DFT results

## FeNiGa (P63/mmc, no. 194)
DFT (PBE) results
formation energy from the elements: -0.2 eV atom⁻¹

## Ba2SnTe3 (P-3m1, no. 164)
r2SCAN+rVV10 results
magnetization M: 0.0 Bohr magnetons per atom

## BaZn4SiP2 (P4/mmm, no. 123)
DFT (r2SCAN) results
average volume per atom: 20 Å³/atom

## RbMn2AlO6 (P-31c, no. 163)
hybrid DFT (HSE06) results
calculated E_gap: 4.2 eV

## NaLi2Cu3O6 (C2/m)
hybrid DFT (HSE06) results
magnetization M: 0.0 Bohr magnetons per atom

## FeV3O9 (P6/mcc, no. 192)
r2SCAN+U results
magnetization M: 0.0 Bohr magnetons per atom

## Li2YScO4 (Pmc21, no. 26)
DFT (r2SCAN) results
formation energy from the elements: -3.2 eV atom⁻¹

## LaTiSi (I4/mmm, no. 139)
DFT (PBE) results
D_calc: 5.14 g/cm³
formation energy with respect to competing phases: 82 meV per atom
cohesive energy Ec: 5.24 eV atom⁻¹
DOS(EF): 1.01 per eV per atom

## La2NiBeI (P-6m2, no. 187)
r2SCAN+rVV10 results
formation energy from the elements: -0.7 eV atom⁻¹

## MnFeBeB (Pmc21), transition: Curie
PBE linear response, mean field results
linear-response mean-field estimate of the Curie point: 1642 K

## Be3AlC2 (P63/mmc, no. 194)
DFT (r2SCAN) results
D_calc: 2.60 g/cm³
cohesive energy Ec: 5.27 eV atom⁻¹

## Mg4Ni2PtO8 (I4/mmm)
r2SCAN+U results
max. atomic moment: 1.66 μ_B
μ_0M_s: 0.00 T
magnetic energy difference ΔE = E_other − EFM (lowest-energy other order): -114.6 meV per magnetic atom